Computed values

Compound, Symmetry, Theory, Remark, Result
Ga2SnBi2, I4/mmm, r2SCAN+rVV10, -, intraband plasma frequency 7.65 eV; √⟨v_F²⟩ 11.6 ×10⁵ m/s; ρ0λ product 10.2 ×10⁻¹⁶ Ω m²; lowest Drude plasma frequency 7.07 eV; maximum Drude plasma frequency 7.92 eV; resistivity scaling figure of merit ρλ for the best axis 9.48 ×10⁻¹⁶ Ω m²
Nd1 O9 P3, "C222_1, no. 20", GW (G0W0@r2SCAN), 4f levels left out, calculated direct band gap 9.08 eV; QP weight at the VBM 0.81; QP weight at the CBM 0.87
O5 Te1 W1, "Cc, no. 9", DFT-r2SCAN, -, energy above the convex hull 47 meV/atom; E_coh 5.22 eV per atom; theoretical density 6.58 g/cm³; spin-orbit-corrected formation energy per atom -1.710 eV per atom
Ba1 Se2, "C2/c, no. 15", DFT-HSE06, -, calculated band gap Eg 1.64 eV
Cs2 Hf1 Te3, "Cmcm, no. 63", r2SCAN+rVV10 shifted to the HSE06 gap, -, real part of the refractive index for E ∥ a at 589 nm 2.54; real part of the refractive index for E ∥ b at 589 nm 2.56; refractive index n in the crystallographic c direction at λ = 589 nm 2.23
Ir1 La3 Pt1, "C2/m, no. 12", DFT-r2SCAN, -, Fermi-level DOS projected onto La 5d orbitals (per eV per La atom) 0.69; Fermi-level DOS projected onto La 4f orbitals (per eV per La atom) 0.072; Fermi-level DOS projected onto Ir 5d orbitals (per eV per Ir atom) 0.11; Fermi-level DOS projected onto Pt 5d orbitals (per eV per Pt atom) 0.084
I2 Pb2 Te1, "P-3m1, no. 164", r2SCAN+rVV10, -, energy above the convex hull 8 meV/atom; E_coh 2.95 eV per atom; theoretical density 6.74 g/cm³; spin-orbit-corrected formation energy per atom -0.537 eV per atom
Cu2 F6 H3, "C2/c, no. 15", r2SCAN+U, -, n(Cu 3d) per atom summed over filled states 9.5; centroid of the occupied Cu 3d PDOS (E_VBM = 0) -2.84 eV; n(H 1s) per atom summed over filled states 0.3; centroid of the occupied H 1s PDOS (E_VBM = 0) -9.88 eV; n(F 2p) per atom summed over filled states 5.7; centroid of the occupied F 2p PDOS (E_VBM = 0) -6.16 eV
Ta2 W1, "Cmcm, no. 63", DFT-r2SCAN, -, unscreened intraband plasma energy 6.69 eV; lowest principal unscreened plasma frequency 5.81 eV; lowest plasmon energy 23.45 eV; Q_LSP (−ε′/ε″) at 633 nm 0.05; percentage of solar radiation absorbed by an opaque slab 36 %; daylight transmittance of a 10 nm film 25 %
F5 Ir1 Rb1, "C2/c, no. 15", DFT-r2SCAN, -, energy above the convex hull 13 meV/atom; E_coh 3.90 eV per atom; theoretical density 5.33 g/cm³; spin-orbit-corrected formation energy per atom -2.171 eV per atom; cohesive energy per atom with spin-orbit coupling (SOC) 3.82 eV per atom
C14H15Cl2N3Zn, "P-1, no. 2", DFT-HSE06, -, calculated direct band gap 1.97 eV; calculated band gap including spin-orbit coupling 1.97 eV
Au6 Cu1 Mn1, "C2/m, no. 12", DFT-r2SCAN, -, DOS at the Fermi level (SOC included) 0.33 per eV per atom